Ru4ZnSi3 [R-3m, rhombohedral]
functional: r²SCAN
V/N: 12.5 A^3/atom